DFT results

Formula & Symmetry & System & Theory & Remark & Substitution energy [eV] \\
\hline
intermetallic Ta$_{6}$AuAg & Pm$\bar{3}$ & substitutional Cd on the Ag site, 1 in 4 & SevenNet-l3i5 (machine-learned potential) & - & -0.24 \\
MoWS$_{2}$Se$_{2}$ & P3m1 & substitutional P on the Se site (site 1 of 4), 1 in 12 & PET-OMat-S+D3(BJ) (machine-learned potential) & - & 0.93 \\
intermetallic W$_{2}$Mo$_{5}$ & C2/m & substitutional Ta on the Mo site (site 3 of 3), 1 in 20 & r²SCAN & doubtful: it includes the strain energy of another functional's geometry & -0.59 \\
Sr$_{3}$LaSi$_{8}$ (strontium lanthanum silicide) & R32 & substitutional Ge on the Si site (site 1 of 2), 1 in 16 & r2SCAN+SOC & doubtful: it includes the strain energy of another functional's geometry & -0.09 \\
H$_{2}$MnO$_{2}$ & C2/m & substitutional Bi on the Mn site, 1 in 6 & rev-vdW-DF2 & - & 2.07 \\
NaCuSe & P4/nmm & Cd substituting for Cu, 1 in 8 & MACE-MPA-0 (machine-learned potential) & - & 0.38 \\
selenium (Se) & P3$_{1}$21 & substitutional Cl, under -2.25% of biaxial strain in the (0001) plane, 1 in 27 & DFT-LDA & - & 0.15 \\
Ge$_{3}$Si & P6$_{3}$mc & substitutional P on the Ge site (next to 4 Ge), 1 in 24 & WC & doubtful: it includes the strain energy of another functional's geometry & 0.34 \\
HfPtSe$_{4}$ (hafnium platinum selenide) & P$\bar{3}$m1 & substitutional P on the Se site (next to 3 Pt), 1 in 16 & GGA-PBE & doubtful: it includes the strain energy of another functional's geometry & 0.78 \\
SnGe$_{3}$ (tin germanide) & R3m & substitutional Sb on the Ge site (next to 4 Ge), under +0.5% of biaxial strain in the (0001) plane ({111} on the underlying cubic axes), 1 in 21 & GGA-PBEsol & - & 0.52 \\
Co3NiSi4 & R3 & Au substituting for Ni, 1 in 4 & MACE-MPA-0 (machine-learned potential) & - & 2.81 \\
intermetallic MoIrCuAl$_{6}$ & Cm & substitutional Li on the Cu site, 1 in 4 & r²SCAN & - & 1.26 \\
Ti$_{4}$MoN$_{5}$ (titanium molybdenum nitride) & C2/m & substitutional S on the N site (next to 2 Mo and 4 Ti), 1 in 15 & r²SCAN & doubtful: it includes the strain energy of another functional's geometry & 2.41 \\
Zn$_{2}$HgSeTe$_{2}$ & Cm & substitutional Ga on the Hg site, under +4.5% of biaxial strain in the (10-10) plane (on the ordered crystal's own axes), 1 in 4 & PET-OMat-S (machine-learned potential) & - & -0.17 \\
Fe$_{2}$CaSi$_{4}$O$_{12}$ & C2 & substitutional F on the O site (site 5 of 6), 1 in 24 & r2SCAN+rVV10 & not the ground state; doubtful: it includes the strain energy of another functional's geometry & -0.16 \\
BiRuO$_{3}$ (bismuth ruthenium oxide) & R3c & substitutional Sn on the Bi site, 1 in 6 & GGA-PBE & doubtful: it includes the strain energy of another functional's geometry & -0.32 \\
Sn$_{4}$S$_{7}$Se & Pm & substitutional Sb on the Sn site (site 4 of 4), 1 in 8 & revPBE+D3(BJ) & doubtful: it includes the strain energy of another functional's geometry & 1.06 \\
PbSnF4 & C2221 & Sb substituting for Sn, 1 in 4 & MACE-MPA-0 (machine-learned potential) & - & 0.98 \\
2H-SnS2 & P-3m1 & Hf substituting for Sn, under -2.4% of biaxial strain in the (0001) plane, 1 in 9 & MACE-MPA-0+D3(BJ) (machine-learned potential) & - & -3.11 \\
Ga2Al2N3P & P3m1 & Se substituting for P, 1 in 4 & PET-OMat-S (machine-learned potential) & - & 0.07 \\
Ge$_{6}$Si & C2/m & substitutional Bi on the Ge site (site 4 of 6), 1 in 36 & GGA-PBE & - & 1.20 \\
TiTaCN & P4/mmm & substitutional Zr on the Ti site, 1 in 8 & PET-OMAD-S (machine-learned potential) & - & 0.33 \\
intermetallic GaAl$_{2}$ & P$\bar{3}$m1 & substitutional Zn on the Ga site, 1 in 9 & rev-vdW-DF2 & doubtful: it includes the strain energy of another functional's geometry & 0.09 \\
zirconium trialuminide (ZrAl$_{3}$) & C2/m & substitutional Ta on the Zr site, 1 in 8 & AM05 & doubtful: it includes the strain energy of another functional's geometry & 1.11 \\
15R-silicon carbide & - & substitutional B on the C site (site 1 of 5), 1 in 20 & r²SCAN & doubtful: it includes the strain energy of another functional's geometry & 2.43 \\
Al6PAs3Sb2 & P1 & Sn substituting for As (site 3 of 3), 1 in 6 & GGA-PBE & - & 1.98 \\
SnGe$_{2}$SeTe$_{2}$ & P3m1 & substitutional S on the Se site, 1 in 4 & DFT-LDA & doubtful: it includes the strain energy of another functional's geometry & -0.10 \\
calcite-type gallium borate & R$\bar{3}$c & substitutional Zn on the B site, 1 in 8 & GGA-PBE & - & 6.11 \\
GeSi$_{4}$ & Cm & substitutional In on the Ge site (site 2 of 2), 1 in 6 & optB88-vdW & doubtful: it includes the strain energy of another functional's geometry & 1.26 \\
scandium mononitride (ScN) & I4/mmm & substitutional Si on the N site, under -3% of biaxial strain in the (001) plane, 1 in 16 & DFT-LDA & doubtful: it includes the strain energy of another functional's geometry & 8.30 \\
CdMgPI & P3m1 & substitutional S on the P site, under -1% of biaxial strain in the (0001) plane (on the ordered crystal's own axes), 1 in 9 & GGA-PBE & doubtful & -0.35 \\
ReSnS$_{3}$Se & P3m1 & substitutional Ta on the Sn site, 1 in 4 & MACE-MPA-0 (machine-learned potential) & doubtful: it includes the strain energy of another functional's geometry & -2.60 \\